DFT results

HSE run on Hg2Zn3Se4Te in R3m, +1% biaxial strain in the (0001) plane finished: volume per atom = 27.2 Å³/atom
TPSS run on CaZrTeO6 in P312 finished: volume per atom = 14.0 Å³/atom